Simulation summary

r2SCAN gives Eu2Pd2In (space group C2/c, no. 15) an average Bader volume per Eu atom of 21.4 Å³, an average Bader volume per Pd atom of 25.5 Å³ and an average Bader volume per In atom of 27.0 Å³. r2SCAN gives HfFeAl2 (space group Pnma, no. 62) an average Bader volume per Hf atom of 15.7 Å³, an average Bader volume per Fe atom of 25.2 Å³ and an average Bader volume per Al atom of 11.2 Å³. r2SCAN gives SrCaPd (space group Pnma) an average Bader volume per Sr atom of 23.1 Å³, an average Bader volume per Ca atom of 18.6 Å³ and an average Bader volume per Pd atom of 49.8 Å³. r²SCAN+U predicts that RbCe(SO4)2·H2O (space group P21/c, no. 14) has an average Bader volume per Rb atom of 25.8 Å³, an average Bader volume per Ce atom of 17.1 Å³, an average Bader volume per H atom of 2.2 Å³, an average Bader volume per S atom of 3.5 Å³ and an average Bader volume per O atom of 16.0 Å³. r2SCAN gives Y5RuRh4 (space group P4/mmm, no. 123) an average Bader volume per Y atom of 14.5 Å³, an average Bader volume per Ru atom of 25.2 Å³ and an average Bader volume per Rh atom of 25.2 Å³. r2SCAN gives La2AcO4Br (space group P4/mmm, no. 123) an average Bader volume per La atom of 22.2 Å³, an average Bader volume per Ac atom of 20.9 Å³, an average Bader volume per O atom of 15.2 Å³ and an average Bader volume per Br atom of 40.7 Å³. r²SCAN+U predicts that Li3Ni2OsO6 (space group C2/m, no. 12) has an average Bader volume per Li atom of 3.0 Å³, an average Bader volume per Ni atom of 8.5 Å³, an average Bader volume per Os atom of 10.5 Å³ and an average Bader volume per O atom of 12.2 Å³. r²SCAN+rVV10 predicts that K3SeF (space group Pm-3m, no. 221) has an average Bader volume per K atom of 20.8 Å³, an average Bader volume per Se atom of 51.8 Å³ and an average Bader volume per F atom of 15.0 Å³. r2SCAN predicts that PoO(SeO3) (space group Ima2, no. 46) has an average Bader volume per Po atom of 16.8 Å³, an average Bader volume per Se atom of 15.4 Å³ and an average Bader volume per O atom of 15.4 Å³. r2SCAN gives Zr4Rh3Cu (space group Pmmm, no. 47) an average Bader volume per Zr atom of 14.0 Å³, an average Bader volume per Rh atom of 22.2 Å³ and an average Bader volume per Cu atom of 17.9 Å³. r²SCAN+rVV10 predicts that La3YSc3Se8 (space group R-3m, no. 166) has an average Bader volume per La atom of 22.9 Å³, an average Bader volume per Y atom of 15.4 Å³, an average Bader volume per Sc atom of 11.5 Å³ and an average Bader volume per Se atom of 32.4 Å³. r2SCAN gives ThRu3C (space group Pm-3m, no. 221) an average Bader volume per Th atom of 18.4 Å³, an average Bader volume per Ru atom of 15.9 Å³ and an average Bader volume per C atom of 8.3 Å³.